Calculated properties

When rhombohedral Mg2Zn3S4Se (R3m) is calculated with PET-MAD-S 1.6+D3(BJ) (machine-learned potential), the volume is 21.1 Å³ per atom.

We ran r²SCAN on orthorhombic KCuNiF5 (Imma) and found that its net magnetic moment is 0.12 μB per atom.